Calculated properties

Q: What does TM give for Cu3AgCd2Ge2Te8 (#5) (remark: doubtful: it includes the strain energy of another functional's geometry)?
A: The enthalpy of mixing ΔH_mix from the I-42m end members Cu2CdGeTe4 and Ag2CdGeTe4 is 2.234 meV per atom.